Computed values

## Sc<sub>4</sub>Ir<sub>5</sub>Al (#123)
r2SCAN meta-GGA results
reflectance (450 nm): 37 %
reflectance (550 nm): 53 %
reflectance (633 nm): 58 %
reflectance (650 nm): 59 %

## Y2PtGe6 (Amm2)
r2SCAN meta-GGA results
reflectance (450 nm): 54 %
reflectance (550 nm): 57 %
reflectance (633 nm): 59 %
reflectance (650 nm): 58 %

## ordered Mg<sub>0.5</sub>Zn<sub>0.5</sub>Ag<sub>3</sub> (#123)
r2SCAN meta-GGA results
reflectance (450 nm): 54 %
reflectance (550 nm): 89 %
reflectance (633 nm): 94 %
reflectance (650 nm): 94 %

## La<sub>2</sub>Ni<sub>7</sub>Al<sub>3</sub> (#10)
r2SCAN meta-GGA results
reflectance (450 nm): 50 %
reflectance (550 nm): 57 %
reflectance (633 nm): 61 %
reflectance (650 nm): 61 %